Simulation summary

crystal & space group & case & method & shortest P-Cu interatomic distance [Å] & off-center displacement of P [Å] \\
\hline
Cu & Fm-3m & Ru-P pair (Ru on Cu's site and P on Cu's site), 108-site supercell, 4.43 Å apart, on lattice sites 4.37 Å apart, sharing 2 host neighbours & DFT-r2SCAN & 2.50 & 0.04 \\